First-principles data

* Zr5Pt3 (P63/mcm), (11-22) surface: DFT (r2SCAN) vacuum work function 3.73 eV
* Fe₆CoGe (011̄8) surface (R3̄m): DFT (r2SCAN) vacuum work function 4.74 eV
* Th2TiAl3 (R-3m), (11-20) surface: DFT (r2SCAN) vacuum work function 3.93 eV
* MnPt5 (Cmmm), (151) surface: DFT (r2SCAN) vacuum work function 5.22 eV
* TiV₅ (101) surface (C2/m): DFT (PBEsol) vacuum work function 3.78 eV
* NiOsO₄ (010) surface (Cmmm): DFT (r2SCAN) vacuum work function 6.01 eV
* MgPt₂Si₂ (001) surface (C2/m): DFT (r2SCAN) vacuum work function 3.17 eV
* Cr3Si (Pm-3n), (211) surface, no spin: DFT (PBEsol) vacuum work function 4.52 eV [lab value: Cr3Si (phase not stated): work function = 3.23 eV (1400 K, thermionic emission)]
* ε-Ag3Sn (Pmmn), (010) surface: DFT (r2SCAN) vacuum work function 4.26 eV
* MnFeGa (201) surface (Pnma): DFT (r2SCAN) vacuum work function 4.10 eV
* TiMnPt2 (I4/mmm), (100) surface: DFT (r2SCAN) vacuum work function 4.43 eV
* Th3Bi2N2 (C2/m), (40-1) surface: DFT (r2SCAN) vacuum work function 3.33 eV